{"compound": "Sr3Ag4Ge4", "space_group": "#71", "method": "r2SCAN meta-GGA", "interband imaginary permittivity ε″ at 3 eV": 8.9, "interband imaginary permittivity ε″ at 5 eV": 6.5}
{"compound": "W", "space_group": "Pm-3n", "method": "r2SCAN meta-GGA", "interband imaginary permittivity ε″ at 3 eV": 24, "interband imaginary permittivity ε″ at 5 eV": 14}